{"formula": "ordered Ta2.5Nb1.5N3", "sg": "C2/m", "xc": "rVV10", "remark": "doubtful: it includes the strain energy of another functional's geometry", "formation energy from the elements [eV/atom]": -0.92}
{"formula": "MnCo3Ni4Al8", "sg": "I4/mmm", "xc": "PBEsol", "K0 [GPa]": 181}
{"formula": "AgNi2VS4", "sg": "P-42m", "case": "tin atom occupying a vanadium lattice site, 1-in-4 replacement", "xc": "PBEsol", "D(E) averaged from about 0.4 eV below to about 0.4 eV above EF [states/eV per atom]": 0.777, "net spin magnetisation per cell [μB]": 0.000, "maximum local spin moment [μB]": 0.000}
{"formula": "Cs2In2As2O (010) surface", "sg": "C2/m", "case": "film thickness 8.7 Å", "xc": "AM05", "remark": "doubtful: it includes the strain energy of another functional's geometry", "specific surface energy [J m⁻²]": 0.45}
{"formula": "BaCuAs", "sg": "P63/mmc", "xc": "HSE06", "D(E) averaged from about 0.4 eV below to about 0.4 eV above EF [states/eV per atom]": 0.049}
{"formula": "Zr8Au4ZnHg3", "sg": "Immm", "xc": "PBEsol", "average distance from Hg to its 12 nearest neighbors [angstrom]": 3.026}
{"formula": "MgTiPd", "sg": "P4/nmm", "case": "tantalum atom occupying a titanium lattice site, 1-in-8 replacement", "xc": "HSE06", "substitutional energy [eV]": 0.20}
{"formula": "Sc2Zr2BiAs", "sg": "I4mm", "case": "neutral vacancy on the scandium sublattice (9-fold site), 30-atom cell, μi = μi(pure element)", "xc": "r2SCAN", "E_f [eV]": 2.08}
{"formula": "CdSn3Se4 (10-10) surface", "sg": "R-3m", "case": "film thickness 3.6 Å", "xc": "r2SCAN", "remark": "doubtful: it includes the strain energy of another functional's geometry", "specific surface energy [J m⁻²]": 0.33}
{"formula": "arsenopyrite-type FeAsSe (010) surface", "case": "film thickness 8.7 Å", "xc": "r2SCAN", "work function φ [eV]": 4.71}
{"formula": "Sr2CaPt6PdB2", "sg": "P-1", "case": "neutral vacancy on the platinum sublattice, 36-atom cell, μi = μi(pure element)", "xc": "PET-MAD-S 1.6 (machine-learned potential)", "E_f [eV]": 2.29}
{"formula": "Sc2SbSe", "sg": "P-6m2", "case": "(11-20) surface, 5.9 Å film", "xc": "r²SCAN+SOC", "work function φ [eV]": 3.90}
{"formula": "TaNbC2", "sg": "I41/amd", "case": "(001) surface, 11.1 Å film", "xc": "r²SCAN+SOC", "work function φ [eV]": 3.63}
{"formula": "ZrTaW4", "sg": "P63mc", "xc": "r²SCAN+SOC", "remark": "doubtful: it includes the strain energy of another functional's geometry", "enthalpy of mixing ΔH_mix from the P63/mmc end members TaW2 and ZrW2 [meV/atom]": -3.808}
{"formula": "Ca2IrRh3", "sg": "R-3m", "case": "Pt substituting for Ir, 1 in 4", "xc": "mBEEF", "remark": "doubtful: it includes the strain energy of another functional's geometry", "substitutional energy [eV]": -1.13}
{"formula": "RuIr2Co", "sg": "I4/mmm", "xc": "PBEsol", "K0 [GPa]": 332}
{"formula": "Na2LiRh3S6", "sg": "R-3", "xc": "SOGGA", "formation energy from the elements [eV/atom]": -0.81}
{"formula": "HfNiAuAl", "sg": "P-3m1", "case": "scandium atom occupying a hafnium lattice site, 1-in-8 replacement", "xc": "MS-PBEl", "D(E) averaged from about 0.4 eV below to about 0.4 eV above EF [states/eV per atom]": 0.427}
{"formula": "CoCuAgAl2", "sg": "Cmcm", "xc": "LDA", "D(E) averaged from about 0.4 eV below to about 0.4 eV above EF [states/eV per atom]": 0.798, "spin polarization P close to the Fermi level [%]": -54.67, "maximum local spin moment [μB]": 1.537}
{"formula": "Ta2Pd9Ni", "sg": "P4/mmm", "case": "neutral vacancy on the nickel sublattice, 48-atom supercell", "xc": "r²SCAN+rVV10", "remark": "doubtful", "net spin magnetisation per cell [μB]": 4.744}
{"formula": "Ir2CoAl4 (0001) surface", "sg": "R-3m", "case": "film thickness 6.6 Å", "xc": "PBEsol", "D(E) averaged from about 0.2 eV below to about 0.2 eV above EF [states/eV per atom]": 0.524}
{"formula": "BaSrGeO4", "sg": "P21/m", "case": "neutral O interstitial, 28-atom cell", "xc": "HSE06", "calculated largest energy gap near the Fermi level [eV]": 5.097, "calculated E_LUMO − E_HOMO [eV]": 5.097}
{"formula": "CaYSeS (11-20) surface", "sg": "R3m", "case": "film thickness 4.0 Å", "xc": "r2SCAN", "mean distance to the closest neighbouring atom [angstrom]": 2.652, "distance between the top and bottom atomic planes of the slab [angstrom]": 2.471, "shortest interatomic contact [angstrom]": 2.594}
{"formula": "K2AgVSe4 (100) surface", "sg": "Fddd", "case": "film thickness 7.3 Å", "xc": "LDA", "maximum local spin moment [μB]": 2.699}